First-principles data

According to rev-vdW-DF2 on r²SCAN+rVV10 geometries, one CH4 molecule in non-crystalline SiO2 (at one cell's bottleneck, in a ring of 9 Si and 9 O atoms, centred 2.59 Å from the nearest atom of the undisturbed glass, closest contact H to O 2.31 Å) (remark: not checked against measurements; a learned potential made the glass) has a percolation barrier for permeation through the glass, measured from the free gas of 0.32 eV and a migration barrier from the lowest-energy site to the highest saddle point on the most favorable path through the glass of 0.62 eV.